DFT results

r2SCAN+DMFT at 600 K with a fixed double counting run on Lu2Y2FeCo3C4 (No. 115), double counting: fixed, bands: r2scan, kelvin: 600 finished: share of the density of states projected onto magnetic ions at the poorer gap edge in dynamical mean-field theory (0 if there is no gap or a wide band sets it) = 0.00 %
DFT-r2SCAN run on BaMgS2 (No. 62) finished: E_f = -2.0 eV/atom
rev-vdW-DF2 run on Ag3BiCl7 (No. 8) (remark: the magnetic order is undecided) finished: net magnetic moment μ = 0.1 Bohr magnetons per atom
r2SCAN+rVV10 run on Cu4CrSe5 (P3m1) finished: calculated Eg = 0.0 eV
r2SCAN+DMFT at 600 K with J = 0.84 eV and a fixed double counting, paramagnetic run on Ta12CrAl5C6 (No. 189), j: 0.84, double counting: fixed, bands: r2scan, kelvin: 600 finished: paramagnetic DMFT band gap = 0.0 eV, largest long-time local moment (z component, paramagnetic DMFT) = 1.57 μB, largest equal-time local moment ⟨m_z²⟩^(1/2) from dynamical mean-field theory (DMFT) = 2.63 μB
r2SCAN+rVV10 run on BiGeS4 (P2/c) finished: net magnetic moment μ = 0.0 Bohr magnetons per atom
DFT-PBEsol run on LaThCo2Ni8 (No. 191) finished: V/N = 14 A^3/atom
DFT-r2SCAN run on Fe7Co10SnGe2 (No. 139) finished: shear modulus μ = 102 GPa, elastic modulus = 261 GPa